Simulation summary

Crystal	Space group	Functional	DOS within ~0.4 eV of EF [states/eV per atom]
HfZrTiN3	Imm2	DFT (PBEsol)	0.386